Computed values

HSE06 on r2SCAN geometries predicts that an In atom (neighbours O at 2.07, 2.14, 2.28 and 2.29 Å; nearest metal In at 2.98 Å; 1.96 Å from the defect) with the most spin in its sphere at an O vacancy (charge +1; the missing O was bonded to 3 In and 1 Ga; nearest metals In at 2.0 Å, In at 2.2 Å, In at 2.3 Å, Ga at 2.9 Å and Zn at 3.2 Å) in amorphous oxide with a metal composition of In:Ga:Zn = 3:1:2 (remark: a learned potential made the glass; this form is never the stable one in HSE06) has a spin-up minus spin-down s-electron count in the atomic PAW sphere of 0.097 electrons, a n_p↑ − n_p↓ within the atomic PAW sphere of 0.063 electrons and a l = 2 spin population in the atom's PAW augmentation sphere of 0.006 electrons. r2SCAN predicts that an In atom (neighbours O at 2.05, 2.06, 2.11, 2.18 and 2.49 Å; nearest metal Ga at 3.01 Å; 4.38 Å from the defect) at an O vacancy (charge +1; the missing O was bonded to 2 In and 1 Ga; nearest metals In at 2.0 Å, In at 2.2 Å, Ga at 2.8 Å, Zn at 3.8 Å and Zn at 4.0 Å) in a-InGaZnO4 (low density, 5.53 g/cc) (remark: a learned potential made the glass; this form is never the stable one in HSE06) has a spin-up minus spin-down s-electron count in the atomic PAW sphere of 0.003 electrons, a n_p↑ − n_p↓ within the atomic PAW sphere of -0.001 electrons and a l = 2 spin population in the atom's PAW augmentation sphere of 0.001 electrons.